Relaxed structures from a DFT study of Mg at the coincidence interface of Ru(0001) with N-terminated wurtzite AlN(000-1)

They can include metastable forms and reference structures, such as a clean host or a free molecule. Learned potentials proposed many of the starting structures, and made any amorphous part.

A slab (Al36MgN36Ru83, net moment 3.8 μB), relaxed in r2SCAN with the first 30 atoms held:
156
Lattice="8.1129 4.684 0 -8.1129 4.684 0 0 0 36.14" pbc="T T F"
N 0.907 1.561 13.848
N -1.787 3.129 13.848
N 3.621 3.129 13.848
N -4.502 4.696 13.848
N 0.906 4.696 13.848
N 6.315 4.696 13.848
N -1.798 6.245 13.848
N 3.611 6.245 13.848
N 0.917 7.813 13.848
Al -2.706 1.585 14.47
Al 2.703 1.585 14.47
Al -5.38 3.128 14.47
Al 0.029 3.128 14.47
Al -2.706 4.672 14.47
Al 2.702 4.672 14.47
Al -0.001 6.269 14.47
Al -2.675 7.812 14.47
Al -0.002 9.356 14.47
Ru -3.597 3.128 16.94
Ru 1.811 3.128 16.94
Ru -0.893 7.812 16.94
Ru 0.455 0.797 16.967
Ru -0.9 3.12 16.967
Ru 4.509 3.12 16.967
Ru -4.939 5.469 16.967
Ru -2.249 5.481 16.967
Ru 0.47 5.468 16.967
Ru 3.16 5.481 16.967
Ru 5.879 5.468 16.967
Ru 1.804 7.804 16.967
Mg 1.802 3.113 5.221
N 2.675 1.658 6.401
N 0.106 3.141 6.401
N 2.671 4.617 6.391
N 0.017 0.02 6.546
N -2.688 4.703 6.504
N -2.688 1.574 6.607
N -5.397 3.139 6.607
N 5.426 3.141 6.676
N 0.015 6.265 6.674
Al -1.723 3.196 6.869
Al -4.476 4.785 6.869
Al 3.569 6.172 6.916
Al 0.885 1.524 7.037
Al 6.394 4.693 6.995
Al -1.816 6.212 6.985
Al 0.874 7.879 6.994
Al 3.618 3.131 7.07
Al 0.91 4.694 7.069
N -1.774 3.114 8.864
N -4.521 4.7 8.864
N 6.305 4.693 8.937
N 3.608 6.241 8.867
N -1.789 6.26 8.935
N 0.92 7.802 8.937
N 0.915 1.576 8.953
N 3.614 3.131 8.962
N 0.913 4.69 8.962
Al 0.01 0.007 9.443
Al -2.696 1.579 9.436
Al -5.389 3.134 9.436
Al -2.704 4.675 9.384
Al 0.004 3.121 9.472
Al 5.423 3.131 9.479
Al 2.716 4.694 9.486
Al -5.404 6.243 9.472
Al 0.008 6.257 9.478
N -2.7 4.683 11.343
N -2.701 1.574 11.365
N -5.391 3.127 11.365
N 0.006 3.13 11.388
N 5.42 3.129 11.392
N -8.107 4.686 11.375
N 2.715 4.694 11.391
N -5.398 6.249 11.388
N 0.007 6.254 11.392
Al 0.907 1.561 11.925
Al -1.797 3.133 11.923
Al 3.62 3.127 11.932
Al -4.494 4.689 11.923
Al 0.906 4.694 11.932
Al 6.317 4.697 11.923
Al -1.8 6.24 11.921
Al 3.616 6.254 11.934
Al 0.917 7.814 11.923
Ru -0.892 1.567 19.047
Ru 1.835 1.573 19.038
Ru -4.957 3.887 19.044
Ru -2.26 3.928 19.044
Ru 0.454 3.887 19.039
Ru 3.147 3.927 19.038
Ru 5.861 3.888 19.044
Ru -3.596 6.251 19.046
Ru -0.87 6.255 19.043
Ru 1.812 6.251 19.046
Ru 4.54 6.255 19.043
Ru 0.445 8.611 19.044
Ru 0.467 0.795 21.159
Ru -3.596 3.129 21.159
Ru -0.9 3.129 21.158
Ru 1.813 3.129 21.175
Ru 4.506 3.13 21.159
Ru -4.946 5.463 21.159
Ru -2.24 5.479 21.164
Ru 0.464 5.462 21.159
Ru 3.17 5.477 21.159
Ru 5.873 5.463 21.164
Ru -0.892 7.813 21.159
Ru 1.803 7.812 21.163
Ru -0.891 1.567 23.319
Ru 1.813 1.567 23.305
Ru -4.949 3.906 23.305
Ru -2.249 3.909 23.304
Ru 0.458 3.908 23.305
Ru 3.162 3.91 23.305
Ru 5.869 3.907 23.305
Ru 1.811 6.249 23.32
Ru -3.598 6.252 23.32
Ru -0.892 6.253 23.305
Ru 4.518 6.253 23.305
Ru 0.456 8.593 23.305
Ru 0.47 0.789 25.444
Ru -3.597 3.129 25.438
Ru -0.883 3.136 25.444
Ru 4.508 3.137 25.445
Ru -4.961 5.475 25.443
Ru 0.457 5.46 25.444
Ru 3.166 5.457 25.444
Ru 5.87 5.473 25.45
Ru -0.893 7.813 25.437
Ru 1.812 3.129 25.45
Ru -2.247 5.47 25.45
Ru 1.813 7.811 25.45
Ru -0.875 1.577 27.57
Ru 1.815 1.61 27.588
Ru -4.946 3.9 27.574
Ru -2.252 3.915 27.575
Ru 0.498 3.89 27.587
Ru 3.128 3.889 27.589
Ru 5.882 3.915 27.574
Ru 1.814 6.236 27.569
Ru -3.609 6.261 27.569
Ru -0.898 6.259 27.574
Ru 4.528 6.26 27.574
Ru 0.461 8.584 27.574
Ru 0.461 0.745 29.601
Ru -3.595 3.13 29.612
Ru -0.928 3.15 29.601
Ru 4.555 3.151 29.601
Ru -4.947 5.432 29.601
Ru -2.253 5.479 29.621
Ru 0.427 5.491 29.601
Ru 3.203 5.493 29.602
Ru 5.883 5.479 29.622
Ru -0.89 7.814 29.612
Ru 1.814 7.801 29.621
